Simulation summary

Within r2SCAN+rVV10, KCaRhCl<sub>6</sub> (space group P-31c, No. 163) is found to have an EFG tensor eigenvalue V<sub>zz</sub> for K of -0.73 ×10²¹ V/m², an asymmetry parameter of the electric field gradient at K of 0.00, a magnitude of C<sub>Q</sub>(K) of 1.06 MHz, a highest nuclear quadrupole resonance frequency of potassium of 0.530 MHz, an EFG tensor eigenvalue V<sub>zz</sub> for Ca of 1.58 ×10²¹ V/m² and an asymmetry parameter of the electric field gradient at Ca of 0.00.

Within r2SCAN+rVV10, C<sub>10</sub>H<sub>8</sub>Cl<sub>4</sub>CuN<sub>2</sub> (space group P-1, No. 2) is found to have an EFG tensor eigenvalue V<sub>zz</sub> for Cu of -8.88 ×10²¹ V/m², an asymmetry parameter of the electric field gradient at Cu of 0.08, a magnitude of C<sub>Q</sub>(Cu) of 47.3 MHz and a highest nuclear quadrupole resonance frequency of copper of 23.7 MHz.

Within r2SCAN+U, Na2NiGaF7 (space group Imma) is found to have an EFG tensor eigenvalue V<sub>zz</sub> for Ni of -2.63 ×10²¹ V/m², an asymmetry parameter of the electric field gradient at Ni of 0.03, a magnitude of C<sub>Q</sub>(Ni) of 10.3 MHz, a highest nuclear quadrupole resonance frequency of nickel of 5.15 MHz, an EFG tensor eigenvalue V<sub>zz</sub> for Ga of 2.41 ×10²¹ V/m² and an asymmetry parameter of the electric field gradient at Ga of 0.20.

Ra<sub>2</sub>YbB<sub>6</sub>O<sub>12</sub> (space group R-3, No. 148) was studied in DFT (r2SCAN), where its EFG tensor eigenvalue V<sub>zz</sub> for Ra equals 23.6 ×10²¹ V/m², its asymmetry parameter of the electric field gradient at Ra equals 0.00, its EFG tensor eigenvalue V<sub>zz</sub> for B equals 2.51 ×10²¹ V/m², its asymmetry parameter of the electric field gradient at B equals 0.65, its magnitude of C<sub>Q</sub>(B) equals 2.46 MHz and its highest nuclear quadrupole resonance frequency of boron equals 1.32 MHz.

Within DFT (r2SCAN), V<sub>6</sub>GaAl<sub>5</sub> (space group Immm, No. 71) is found to have an EFG tensor eigenvalue V<sub>zz</sub> for Ga of -7.20 ×10²¹ V/m², an asymmetry parameter of the electric field gradient at Ga of 0.37, a magnitude of C<sub>Q</sub>(Ga) of 29.8 MHz and a highest nuclear quadrupole resonance frequency of gallium of 15.2 MHz.

Ti<sub>3</sub>Nb<sub>3</sub>Au<sub>2</sub> (space group R32, No. 155) was studied in DFT (r2SCAN), where its EFG tensor eigenvalue V<sub>zz</sub> for Ti equals 0.82 ×10²¹ V/m², its asymmetry parameter of the electric field gradient at Ti equals 0.41, its magnitude of C<sub>Q</sub>(Ti) equals 4.90 MHz, its highest nuclear quadrupole resonance frequency of titanium equals 1.03 MHz, its EFG tensor eigenvalue V<sub>zz</sub> for Nb equals 12.0 ×10²¹ V/m² and its asymmetry parameter of the electric field gradient at Nb equals 0.04.

Tl5Se2I (space group I4/mcm) was studied in r2SCAN+rVV10, where its EFG tensor eigenvalue V<sub>zz</sub> for Se equals 4.14 ×10²¹ V/m², its asymmetry parameter of the electric field gradient at Se equals 0.05, its EFG tensor eigenvalue V<sub>zz</sub> for I equals 6.27 ×10²¹ V/m², its asymmetry parameter of the electric field gradient at I equals 0.00, its magnitude of C<sub>Q</sub>(I) equals 104 MHz and its highest nuclear quadrupole resonance frequency of iodine equals 31.3 MHz.

Within r2SCAN+rVV10, La6In2ON (space group Fm-3m) is found to have an EFG tensor eigenvalue V<sub>zz</sub> for N of 0.00 ×10²¹ V/m².

C18H22NiO14 (space group P-1) was studied in r2SCAN+rVV10, where its EFG tensor eigenvalue V<sub>zz</sub> for Ni equals 2.31 ×10²¹ V/m², its asymmetry parameter of the electric field gradient at Ni equals 0.74, its magnitude of C<sub>Q</sub>(Ni) equals 9.06 MHz and its highest nuclear quadrupole resonance frequency of nickel equals 4.92 MHz.

Within r2SCAN+U+rVV10, KCdCrCl<sub>6</sub> (space group P-31c, No. 163) is found to have an EFG tensor eigenvalue V<sub>zz</sub> for K of -0.88 ×10²¹ V/m², an asymmetry parameter of the electric field gradient at K of 0.00, a magnitude of C<sub>Q</sub>(K) of 1.28 MHz, a highest nuclear quadrupole resonance frequency of potassium of 0.642 MHz, an EFG tensor eigenvalue V<sub>zz</sub> for Cd of 2.50 ×10²¹ V/m² and an asymmetry parameter of the electric field gradient at Cd of 0.00.

MgIr<sub>2</sub>B<sub>2</sub> (space group Fddd, No. 70) was studied in DFT (r2SCAN), where its EFG tensor eigenvalue V<sub>zz</sub> for Mg equals -1.40 ×10²¹ V/m², its asymmetry parameter of the electric field gradient at Mg equals 0.87, its magnitude of C<sub>Q</sub>(Mg) equals 6.73 MHz, its highest nuclear quadrupole resonance frequency of magnesium equals 1.82 MHz, its EFG tensor eigenvalue V<sub>zz</sub> for B equals 1.81 ×10²¹ V/m² and its asymmetry parameter of the electric field gradient at B equals 0.86.

Within DFT (r2SCAN), Ti<sub>2</sub>PdC (space group R-3m, No. 166) is found to have an EFG tensor eigenvalue V<sub>zz</sub> for Ti of 0.73 ×10²¹ V/m², an asymmetry parameter of the electric field gradient at Ti of 0.00, a magnitude of C<sub>Q</sub>(Ti) of 4.35 MHz, a highest nuclear quadrupole resonance frequency of titanium of 0.932 MHz, an EFG tensor eigenvalue V<sub>zz</sub> for Pd of 7.92 ×10²¹ V/m² and an asymmetry parameter of the electric field gradient at Pd of 0.00.